Simulation summary

fourth transition state in the aqueous cleavage of the Si-N bond of Si(NHSiH3)3-NH2 (a cluster model of silicon nitride) by water (helped by H3PO4), 3 further explicit waters, etchant at 1 mol/L, associative path; at this point: 2 H transfers by ωB97M-V/SMD//B3LYP-D4 → WBI(Si–N_leaving) 0.43, IAO atomic charge at the Si centre 1.69 e, IAO partial charge of the leaving nitrogen atom -0.74 e
aqueous [MoO2(C6H4NO2)(OH)(H2O)], distorted octahedral, singlet, ligand bound by 1 carboxyl O and 1 ring N; ligand, in any protonation state: picolinate by B3LYP-D4/C-PCM with no outer waters → max. harmonic vib. freq. 3826 1/cm
reaction Ti(N(CH3)2)3Cp(g) + 2 SiH3CH3(g) → TiSi2(s) + 7/5 CpH(g) + 3 CH3NCH2(g) + 29/5 H2(g) by RPBE//rev-vdW-DF2 (remark: this method missed its lab check, putting depositions too far uphill) → electronic energy of reaction 5.02 eV, Gibbs reaction energy at 200 °C, all gases at 1 bar each -0.30 eV, Gibbs reaction energy at 300 °C, all gases at 1 bar each -1.22 eV, Gibbs reaction energy at 400 °C, all gases at 1 bar each -2.14 eV
Ge(110) surface with all other sites capped by H, band of the Ge-Si stretch of SiH3 bonded to Ge (one mode per cell) at the reacting site before the step SiH3* → SiH* + H2(g) (at two bonded surface atoms (Ge-SiH3 and Ge-H)), 1.4 nm² supercell by r2SCAN+rVV10 → average bond length for the stretching mode 2.392 Å, bond-projected interatomic force constant in Cartesian coordinates 8.0 eV/Å²
amorphous SiO$_{2}$ with 4.1×10¹⁴ OH/cm², reaction O-H* + MoOCl4 → O-MoOCl3* + HCl at a full inhibitor layer of bis(dimethylamino)dimethylsilane (bound by SiMe2(NMe2)2 + H* → SiC4H12N* + C2H7N; 2.1 per nm²), less one molecule per cell,, 1.45 nm² surface unit cell by HSE06-D3(BJ)//r2SCAN+rVV10 (remark: not checked against measurements; one patch of a glass that a learned potential made; the reference layer relaxed to a lower form; the slab has a lower form) → energy change of reaction from isolated reactants to adsorbed products -0.40 eV, ΔE$_{rxn}$ (separated reactants → separated products) -0.02 eV
the gas-phase reaction Zn(nPr)Cl → ZnCl + nPr by r2SCAN-D4//PBE0-D3(BJ) (remark: the same calculation in ωB97M-V missed its lab check) → bond dissociation energy at 298 K (as an enthalpy) 272.8 kJ mol⁻¹
Ge (Fd-3m) substitutionally doped with 1.4×10²¹ cm⁻³ As (3.12 at.%), periodic charge-neutral doping, pristine r2SCAN lattice constants, SOC not included, using the L-valley conduction band edge by LAK on r2SCAN geometries (remark: not checked against measurements) → Ω$_{cell}$ × rms electron–dopant matrix element M$_{kk}$′ for k and k′ 1.11 Å⁻¹ apart at 0.03 eV from the band edge 63 eV Å³
monoclinic hafnium oxide, sulfur atom occupying an oxygen lattice site, charge -1, spin 1/2, on the O site with 3 Hf at a mean 2.08 Å, about C1 symmetry, nucleus: Hf with 6 O at 2.14 to 2.26 Å and 1 S at 2.39 Å, with the most spin by HSE (remark: hardly checked against measurements for such a metal; the orbital term is left out, and may be large; the isotropic part lacks core polarization) → ¹⁷⁷Hf HFC principal value A$_{ii}$ (lowest in magnitude) -13.9 MHz, principal component of A(¹⁷⁷Hf) with the second-largest magnitude -26.7 MHz, largest-magnitude principal value of the ¹⁷⁷Hf hyperfine tensor -39.0 MHz
Si(100)-(2×1) with two Cl per dimer, one on each dimer atom, reaction SiH4 → SiH3* + H* (opening one of the surface's Si-Si bonds), 1.18 nm² supercell, gas pressure 10 Pa by transition-state theory on r2SCAN+rVV10 (remark: this method missed its lab check on sticking probabilities; the product can fall back, so it assumes a further step that takes 1 s; with estimated vibrations) → log10 of net reaction events per site per second at 150 °C, disregarding competing reactions -25.1, log10 of net reaction events per site per second at 250 °C, disregarding competing reactions -20.0, log10 of net reaction events per site per second at 350 °C, disregarding competing reactions -17.3, log10 of net reaction events per site per second at 450 °C, disregarding competing reactions -16.5
perovskite (SrTiO$_{3}$)_8 containing 1 substitutional Cd at Sr positions, P$\bar{4}$m2, cell relaxed at zero pressure, pseudocubic frame with a ≤ b ≤ c by LDA (remark: the same calculation in PBEsol on the r2SCAN+rVV10 structure missed its lab check) → high-frequency dielectric constant along a 6.43, clamped-ion permittivity along the b axis 6.43, ε$_{∞}$ along c 6.59
wurtzite AlN co-doped with Zn (8.33% of cation sites) and Si (8.33% of cation sites), film orientation (0001), -3% biaxial strain, single quasi-random Al$_{40}$Zn$_{4}$Si$_{4}$N$_{48}$ supercell, mono-domain by GGA-PBEsol (remark: not checked against measurements) → 33 component of the piezoelectric stress tensor e 0.97 C/m2, 31 component of the piezoelectric stress tensor e -0.80 C/m2, 15 component of the piezoelectric stress tensor e -0.56 C/m2, effective piezoelectric stress coefficient e$_{31}$,f of a clamped film -1.05 C/m2
YAl$_{3}$N$_{4}$ (Cm), arsenic atom occupying an aluminum lattice site, ordered alloy, substitution at a 2a site surrounded by 4 nitrogen atoms on average 1.96 Å away, grown to best favour this substitution, with arsenic and aluminum chemical potentials of -0.75 and -2.23 eV referenced to the pure elements by r2SCAN with HSE06 band edges (remark: the host itself is unstable; the chemical potentials are unsure; an unsure finite-size correction; not checked against measurements) → formation energy at the VBM for charge state -4 15.88 eV
simulation model 2 of a non-crystalline SiO$_{2}$ layer over non-crystalline InGaZnO$_{4}$, Zn atom (bonded to 4 O at 1.87 to 2.27 Å; 0.8 Å into the amorphous InGaZnO4 from the interface) in a stack by r2SCAN ΔSCF on HSE06 geometries (remark: atoms' shifts narrowly missed their lab check; one small model of the interface) → Zn 2p CLS vs. mean BE inside a-InGaZnO$_{4}$ 0.44 eV
interstitial H in a non-crystalline In-Ga-Zn mixed oxide (In:Ga:Zn = 4:2:3 by moles of metal), average over sites by r2SCAN + transition-state theory (remark: a learned potential made the glass; not checked against measurements) → log10 of the proton hop rate (s⁻¹) to another O, lowest-barrier hop, charge state +1, 100 °C 5.4, log10 of the proton hop rate (s⁻¹) to another O, lowest-barrier hop, charge state +1, 250 °C 7.6, log10 of the proton hop rate (s⁻¹) to another O, lowest-barrier hop, charge state +1, 400 °C 8.8
ordered Ge$_{0.25}$Si$_{0.75}$ (P$\bar{4}$m2), tungsten atom occupying a germanium lattice site, ordered alloy by r2SCAN with HSE06 band edges (remark: spin-orbit coupling matters here, and is left out; less sure for a partly filled d or f shell; a charge may not be stable; this method missed its lab check) → (1−/0) charge transition level above the VBM 0.88 eV, (1−/0) charge transition level below the CBM 0.04 eV
the gas-phase ligand exchange Cu(dmap)2 + AlH3 → CuH(dmap) + AlH2(dmap), dmap: 1-dimethylamino-2-propoxide by transition-state theory with Eckart tunneling on PBE0-D3(BJ)//ωB97X-D3(BJ) (remark: not checked against measurements; in ωB97M-V at 300 °C it's limited by collisions, so only an upper bound; overstated, as the saddle lies below the reactants; the pair may be trapped as a complex) → log10 of the high-pressure-limit rate constant (cm³ molecule⁻¹ s⁻¹) at 100 °C -9.4, log10 of the high-pressure-limit rate constant (cm³ molecule⁻¹ s⁻¹) at 200 °C -9.3, log10 of the high-pressure-limit rate constant (cm³ molecule⁻¹ s⁻¹) at 300 °C -9.3, log10 of the high-pressure-limit rate constant (cm³ molecule⁻¹ s⁻¹) at 400 °C -9.2